| compound | space group | system | theory | result |
|---|---|---|---|---|
| ordered BaSn0.5Ge0.5 (010) | Amm2 | 7.7 Å film | DFT-r2SCAN | nearest-neighbor distance averaged over all atoms 3.101 Å; slab thickness d between the centres of the outermost atoms 5.493 Å; minimum atomic pair distance r_min 2.751 Å |
| Nb2VAu2 | I4/mmm | (001) surface, 15.2 Å film | DFT-r2SCAN | nearest-neighbor distance averaged over all atoms 2.778 Å; slab thickness d between the centres of the outermost atoms 13.77 Å; minimum atomic pair distance r_min 2.740 Å |
| PtSnMoS6 | P312 | sheet, 1 layer | r²SCAN+rVV10 | nearest-neighbor distance averaged over all atoms 2.418 Å; z_max − z_min of the atomic positions 2.676 Å; a-axis lattice constant 6.235 Å |
| Al5Co4Ni (110) | P4/mmm | 8.0 Å film | DFT-r2SCAN | nearest-neighbor distance averaged over all atoms 2.410 Å; slab thickness d between the centres of the outermost atoms 6.224 Å; minimum atomic pair distance r_min 2.357 Å |